First-principles data

- amorphous mixed oxide of indium, gallium and zinc in the atomic proportions 2:3:1, O atom (bonded to 1 In and 2 Ga at 1.84 to 2.13 Å), defect-free quenched configuration #5: HSE06 on r2SCAN geometries (remark: such values missed their lab check; a learned potential made the glass) quadrupole coupling C_Q of ¹⁷O 4.88 MHz
- amorphous In-Ga-Zn oxide (In:Ga:Zn = 3:1:1), O atom (bonded to 3 In and 1 Ga; 3.26 Å from the defect) at an O vacancy with one H 2.2 Å away (charge -1; as H on metal; the missing O was bonded to 2 In and 1 Zn; the metals nearest to the vacant site are In at 1.6 Å, Zn at 1.7 Å, In at 2.4 Å, Ga at 3.3 Å and In at 3.5 Å): r²SCAN (remark: not checked against measurements; a learned potential made the glass; it may ionize in a larger cell; metals trap two of the electrons, and in HSE06 such forms are almost never as stable as charge +1; without the cell's charged background, about 0.2 eV higher per unit of positive charge; with the core hole its sign may differ) initial-state O 1s binding-energy shift (relative to its element's mean in the defect-free film) 0.21 eV, initial-state O 1s binding-energy shift (relative to the same atom without the defect) -0.05 eV
- rhombohedral LaAlO₃, Si replacing Al complexed with Ca replacing La, charge 0, C1 symmetry, atom: the defect's Si, with 6 O as neighbours: HSE06 at r2SCAN's lattice single-atom (Einstein) wavenumber (stiffest axis, with all other atoms held) 495 cm-1
- Ca atom dissolved interstitially in amorphous La₂Si₂O₇, total cell charge 0, mean over cells of the lowest-energy site: r²SCAN (remark: a learned potential made the glass) Bader charge of Ca 1.63 e, net spin moment 0.0 μB
- rutile SnO2 in P42/mnm, Nb on Sn's site next to Zn on Sn's site, charge +1, spin 1, about C1 symmetry, nucleus: Nb with 6 O at 1.83 to 2.10 Å, part of the defect, 4.89 Å from the atom with the most spin: HSE06 (remark: not checked against measurements; the sign means little, as η is near 1) quadrupole coupling eQVzz/h of ⁹³Nb -42.7 MHz, field-gradient asymmetry η 0.90
- AlP (F-43m) with O on 3.12% of the P sites (7.6×10²⁰ cm⁻³), periodic array of neutral dopants, at the undoped r2SCAN lattice, site symmetry 3m, no spin-orbit coupling: HSE06 on r2SCAN geometries (remark: not checked against measurements) calculated band gap of the undoped host 2.285 eV
- reaction Ir(MeCp)(cod)* → Ir(cyclo[C(CH2)CHCHCHCH])(cod)* + H* on Ir(211) precovered with 7.7 CO per nm², 1.82 nm² cell, cod: 1,5-cyclooctadiene: harmonic transition-state theory on r2SCAN+rVV10//rev-vdW-DF2 (remark: the same calculation in rev-vdW-DF2 missed its lab check on clean surfaces' barriers; any barrier to entering the layer is left out; may be too fast, as any rise to the separated fragments isn't counted) log10 of the reaction probability per collision from the gas (300 °C, if the layer doesn't block it) 0.0
- bare (110)-oriented Mo, band of the antisymmetric deformation of CH3 bonded to C (the higher in wavenumber of 2 such; 2 modes per cell) at the reacting site after the step ZnEt2 → ZnEt* + Et*, cell area 1.1 nm²: PBEsol (remark: not checked against measurements; the product may have lower forms) infrared intensity (per cell, field normal to the surface) 0.9 km/mol
- the reaction TiI4* + Si* → TiI3* + SiI* on Si/Ti-terminated Ti5Si3(0001): harmonic transition-state theory on r2SCAN+rVV10//rev-vdW-DF2 (remark: the same calculation in rev-vdW-DF2 missed its lab check on barriers; run without spin, with rev-vdW-DF2's change with spin added; the program warned about an electronic state; only an estimate, as no saddle converged) log10 of the forward rate constant in s⁻¹ (200 °C, per site at unit coverages) 5.9, log10 of the forward rate constant in s⁻¹ (300 °C, per site at unit coverages) 7.0, log10 of the forward rate constant in s⁻¹ (400 °C, per site at unit coverages) 7.8, log10 of the backward rate constant in s⁻¹ (300 °C, per site at unit coverages) -0.8
- Ga dangling bond (two Sb and one O neighbours) near the interface of Al₂O₃ on Ga-terminated GaSb(001), 0.2 Å into the GaSb from interface 1, the upper cation-terminated (001) face of GaSb against Al2O3, total charge 0, reaction: Ga• + H2O → Ga-OH + H: LC-ωPBE (remark: one path at one site in one model; the released atom ends up bonded, not free; more than one step, with one saddle converged; the reactants have a lower arrangement; not checked against measurements) forward barrier 0.41 eV
- aqueous speciation reaction [MoO(OH)₃(H₂O)] + C₃H₄O₄ = [MoO(C₃H₂O₄)(OH)(H₂O)₂] + H₂O, ligand, in any protonation state: malonate: r2SCAN-D4/SMD//B3LYP-D4 with no outer waters (remark: not checked against measurements, and ωB97M-V/SMD's mean absolute error on binding constants is 9.3 log units) log10 of the equilibrium constant at 25 °C 4.4
- amorphous mixed oxide of indium, gallium and zinc in the atomic proportions 1:1:4, O atom (bonded to 1 Ga and 2 Zn; 3.19 Å from the defect) at an O vacancy (charge 0; the missing O was bonded to 2 In and 2 Zn; nearest metals In at 1.5 Å, Zn at 1.8 Å, Zn at 2.2 Å, Ga at 3.0 Å and In at 3.1 Å): r²SCAN (remark: such values missed their lab check; a learned potential made the glass) quadrupole coupling C_Q of ¹⁷O 4.02 MHz, field-gradient asymmetry η 0.32